First-principles data

[transition-state theory on r2SCAN+rVV10] low-cristobalite SiO2(101) carrying 4.9 single (Q³) SiOH groups per 100 Å², reaction O-H* + TiI4 → O-TiI3* + HI (first ligand exchange), cell area 1.63 nm² (remark: this method missed its lab check on barriers): log10 of the rate constant of crossing the barrier in s⁻¹ (from the adsorbed state, 300 °C) = 6.9, log10 of the rate constant of crossing the barrier in s⁻¹ (from the adsorbed state, 400 °C) = 7.7
[transition-state theory on r2SCAN+rVV10] mono-H-terminated Si(100)-(2×1) (one H bonded to each dimer atom), etch step (*Si)2(*SiH)GeF + HF(g) + H2O(g) → (*Si)2GeF2 + *SiH2 + H2O(g) (HF breaking the Ge-Si dimer bond, with H2O as the proton's relay; Ge in place of the reacting Si atom), 1.18 nm² supercell (remark: this method missed its lab check on barriers): log10 of the rate constant of crossing the barrier in s⁻¹ (from the adsorbed state, 25 °C) = -12.4, log10 of the rate constant of crossing the barrier in s⁻¹ (from the adsorbed state, 250 °C) = -2.1, log10 of the rate constant of crossing the barrier in s⁻¹ (from the adsorbed state, 600 °C) = 3.4
[transition-state theory on HSE06-D3(BJ)//r2SCAN+rVV10] clean Si(001)-2×1, with one Ge atom in the nearest like top site that isn't bonded to the site, reaction GeH4(g) → GeH3* + H* (dissociative adsorption) at the two atoms of one dimer (bare Si and bare Si), 2.36 nm² cell (remark: r2SCAN+rVV10 missed its lab check on barriers): log10 of the rate constant of crossing the barrier in s⁻¹ (from the adsorbed state, 800 °C) = 10.3, log10 of the rate constant of crossing the barrier in s⁻¹ (from the adsorbed state, 1000 °C) = 10.6
[transition-state theory on rev-vdW-DF2//r2SCAN+rVV10] a-Ta2O5 with 4.7 OH/nm², reaction O-H* + AlMe2Cl → O-AlMeCl* + CH4 (first ligand exchange), 1.27 nm² supercell (remark: r2SCAN+rVV10 missed its lab check on barriers; one patch of a glass that a learned potential made; other bonds change too): log10 of the rate constant of crossing the barrier in s⁻¹ (from the adsorbed state, 100 °C) = 5.6, log10 of the rate constant of crossing the barrier in s⁻¹ (from the adsorbed state, 200 °C) = 7.0, log10 of the rate constant of crossing the barrier in s⁻¹ (from the adsorbed state, 300 °C) = 8.0, log10 of the rate constant of crossing the barrier in s⁻¹ (from the adsorbed state, 400 °C) = 8.6
[transition-state theory on ωB97M-V//r2SCAN+rVV10] bare a-Al2O3, ligand transfer O* + NbF5 → O-NbF4* + F*, which hands F to a top Al atom (originally bonded to 3 O), 1.11 nm² supercell (remark: not checked against measurements; a higher saddle may lie on the way; a ligand has nearly transferred in the adsorbed state; one patch of a glass that a learned potential made; other bonds change too): log10 of the rate constant of crossing the barrier in s⁻¹ (from the adsorbed state, 150 °C) = 8.5, log10 of the rate constant of crossing the barrier in s⁻¹ (from the adsorbed state, 250 °C) = 9.5, log10 of the rate constant of crossing the barrier in s⁻¹ (from the adsorbed state, 350 °C) = 10.2
[transition-state theory on r2SCAN+rVV10] bilayer-stepped 4H-SiC(0001), otherwise H-saturated, reaction CH3* → CH2* + H* (decomposition of an adsorbed fragment; the group's H moves to a surface C atom that is two bonds from its site) at two neighbouring atoms of a step's edge (C-CH3 and bare C), 2.62 nm² supercell (remark: this method missed its lab check on barriers): log10 of the rate constant of crossing the barrier in s⁻¹ (1100 °C) = 8.3, log10 of the rate constant of crossing the barrier in s⁻¹ (1350 °C) = 9.0, log10 of the rate constant of crossing the barrier in s⁻¹ (1600 °C) = 9.6
[transition-state theory on r2SCAN+rVV10] GaAs(110) clean surface, reaction N (adatom) + As (top layer) → N (top layer) + As (adatom) (an adatom's exchange into the top layer), 1.35 nm² supercell (remark: not checked against measurements): log10 of the rate constant of crossing the barrier in s⁻¹ (from an intermediate, 400 °C) = 2.2, log10 of the rate constant of crossing the barrier in s⁻¹ (from an intermediate, 550 °C) = 4.1, log10 of the rate constant of crossing the barrier in s⁻¹ (from an intermediate, 700 °C) = 5.4
[transition-state theory on HSE06-D3(BJ)//r2SCAN+rVV10] H-precovered Si(001)-(2×1), reaction site excepted, with one P atom as the nearest non-bonded top-layer neighbour of like type, reaction Cl* + H* → HCl(g) (recombinative desorption) at neighbouring atoms of two dimers in one row (Si-Cl and Si-H), no H bonded to P, surface unit cell of 2.36 nm² (remark: r2SCAN+rVV10 missed its lab check on barriers; a lower path may exist; the products lie above the transition state): log10 of the rate constant of crossing the barrier in s⁻¹ (400 °C) = -7.9, log10 of the rate constant of crossing the barrier in s⁻¹ (600 °C) = -2.9, log10 of the rate constant of crossing the barrier in s⁻¹ (800 °C) = 0.2, log10 of the rate constant of crossing the barrier in s⁻¹ (1000 °C) = 2.4
[transition-state theory on r2SCAN+rVV10] Ge(001)-2×1, otherwise covered with H, at +1.5% in-plane strain, reaction Cl* + H* → HCl(g) (recombinative desorption; both atoms leave one Ge atom) with both atoms from the first of two neighbouring top atoms that aren't dimerised (GeH-Cl and GeH-H), 2.64 nm² supercell (remark: this method missed its lab check on barriers): log10 of the rate constant of crossing the barrier in s⁻¹ (300 °C) = -2.7, log10 of the rate constant of crossing the barrier in s⁻¹ (400 °C) = -0.2, log10 of the rate constant of crossing the barrier in s⁻¹ (500 °C) = 1.6
[transition-state theory on rev-vdW-DF2//r2SCAN+rVV10] otherwise H-terminated Ge(001)-(2×1), reaction H* + Cl* → HCl(g) (recombinative desorption) at the two atoms of one dimer (Ge-H and Sn-Cl), 2.56 nm² supercell (remark: r2SCAN+rVV10 missed its lab check on barriers; the products lie above the transition state): log10 of the rate constant of crossing the barrier in s⁻¹ (300 °C) = 1.0, log10 of the rate constant of crossing the barrier in s⁻¹ (400 °C) = 2.8, log10 of the rate constant of crossing the barrier in s⁻¹ (500 °C) = 4.1
[transition-state theory on rev-vdW-DF2//r2SCAN+rVV10] β-Si3N4(0001) surface with 6.0 NH2/nm² and 6.0 NH/nm², reaction N-AlMeCl* + NH3 → N-AlCl(NH2)* + CH4 (co-reactant's ligand exchange; following N-H* + AlMe2Cl → N-AlMeCl* + CH4; the grafted Al is bonded to one N and two NH2 of the surface), 1.50 nm² supercell (remark: r2SCAN+rVV10 missed its lab check on barriers): log10 of the rate constant of crossing the barrier in s⁻¹ (from the adsorbed state, 300 °C) = 1.6, log10 of the rate constant of crossing the barrier in s⁻¹ (from the adsorbed state, 400 °C) = 3.3
[transition-state theory on HSE06-D3(BJ)//r2SCAN+rVV10] β-ZrF4(100), ligand transfer F* + Hacac → acac* + HF, which hands acac to a top Zr atom (originally bonded to 6 F), 1.54 nm² cell (remark: r2SCAN+rVV10 missed its lab check on barriers; the products lie above the transition state): log10 of the rate constant of crossing the barrier in s⁻¹ (from the adsorbed state, 150 °C) = 6.1, log10 of the rate constant of crossing the barrier in s⁻¹ (from the adsorbed state, 250 °C) = 7.4, log10 of the rate constant of crossing the barrier in s⁻¹ (from the adsorbed state, 350 °C) = 8.3
[transition-state theory on rev-vdW-DF2//r2SCAN+rVV10] otherwise H-terminated GaN(0001) under +3.0% in-plane strain, reaction NH2* + H* → NH3(g) (recombinative desorption) at two neighbouring top atoms (Ga-NH2 and Ga-H), three out of four top-layer atoms carry H, 1.11 nm² simulation cell (remark: r2SCAN+rVV10 missed its lab check on barriers; the products lie above the transition state): log10 of the rate constant of crossing the barrier in s⁻¹ (700 °C) = 7.1, log10 of the rate constant of crossing the barrier in s⁻¹ (900 °C) = 8.1, log10 of the rate constant of crossing the barrier in s⁻¹ (1100 °C) = 8.7
[transition-state theory on r2SCAN+rVV10] pristine InAs(110) surface, reaction HfCl4 → HfCl3* + Cl* (dissociative adsorption), 1.57 nm² supercell (remark: this method missed its lab check on barriers): log10 of the rate constant of crossing the barrier in s⁻¹ (from the adsorbed state, 100 °C) = 5.4, log10 of the rate constant of crossing the barrier in s⁻¹ (from the adsorbed state, 200 °C) = 7.0, log10 of the rate constant of crossing the barrier in s⁻¹ (from the adsorbed state, 300 °C) = 8.0, log10 of the rate constant of crossing the barrier in s⁻¹ (from the adsorbed state, 400 °C) = 8.7